Computed values

crystal  space group  functional  remark  ΔE relative to Fd-3m [meV per atom]
phenacite-type germanium(IV) nitride  -  PET-OMat-S (machine-learned potential)  -  -108.5
molybdenum dioxide  #141  DFT (LDA)  doubtful: it includes the strain energy of another functional's geometry  1.93